DFT results

bare Rh(100) following bromine adsorption, 0.9 × 10¹⁴ cm⁻² Br added, reaction HBr(g) → Br(surface) + 1/2 H2(g), in-plane supercell area: 1.15 nm2 by RPBE//r2SCAN+rVV10 (remark: r2SCAN+rVV10 missed its lab check) => mean reaction energy (from zero up to this coverage) -1.40 eV
HF-covered rutile SnO2(110) (2.3 HF/nm², initially bare), reaction HF(g) → HF(surface, split or whole), in-plane supercell area: 1.29 nm2 by HSE06//r2SCAN+rVV10 (remark: not checked against measurements; sensitive to the slab's thickness) => mean reaction energy (from zero up to this coverage) -1.99 eV, mean reaction energy (from 1.6 per nm² up to this coverage) -1.90 eV
bare W(110) following sulfur adsorption, 4.7 × 10¹⁴ cm⁻² S added, reaction 1/2 S2(g) → S(surface), in-plane supercell area: 0.85 nm2 by r2SCAN+rVV10 (remark: this method missed its lab check) => mean reaction energy (from zero up to this coverage) -4.06 eV, mean reaction energy (from 3.5 per nm² up to this coverage) -3.64 eV
initially bare MgO (100) (8.5 nm⁻² O → S), reaction O(surface) + H2S(g) → S(surface) + H2O(g), in-plane supercell area: 1.41 nm2 by HSE06//r2SCAN+rVV10 (remark: not checked against measurements; a rebuilt layer, which a real surface needn't reach) => mean reaction energy (from zero up to this coverage) 0.67 eV, mean reaction energy (from 5.7 per nm² up to this coverage) 0.84 eV
restructured α-cristobalite-phase SiO2(101) with NH2 present, following replacement of 0.6 NH2 per square nanometre by F, reaction NH2(surface) + HF(g) → F(surface) + NH3(g), in-plane supercell area: 1.63 nm2 by HSE06//r2SCAN+rVV10 (remark: not checked against measurements; the surface is metastable, as it has a lower form) => mean reaction energy (from zero up to this coverage) -0.83 eV
initially bare Nb(110), after adsorbing 4.3 O per nm², reaction O(g) → O(surface), 0.92 nm² cell by RPBE//r2SCAN+rVV10 (remark: r2SCAN+rVV10 missed its lab check) => mean reaction energy (from zero up to this coverage) -7.40 eV
HCl-covered 4H-SiC(11-20) (0.9 HCl per nm², starting from the bare surface), reaction HCl(g) → HCl(surface, split or whole), in-plane supercell area: 1.07 nm2 by RPBE//r2SCAN+rVV10 (remark: r2SCAN+rVV10 missed its lab check on metals) => mean reaction energy (from zero up to this coverage) -2.76 eV
bare Mo(211) following nitrogen adsorption, 16.5 × 10¹⁴ cm⁻² N added, reaction 1/2 N2(g) → N(surface), in-plane supercell area: 0.97 nm2 by rev-vdW-DF2//r2SCAN+rVV10 (remark: r2SCAN+rVV10 missed its lab check; a rebuilt layer, which a real surface needn't reach; its electronic state is in doubt; r2SCAN+rVV10's magnetism here may be an artefact) => mean reaction energy (from zero up to this coverage) -1.29 eV, mean reaction energy (from 12.4 per nm² up to this coverage) -0.67 eV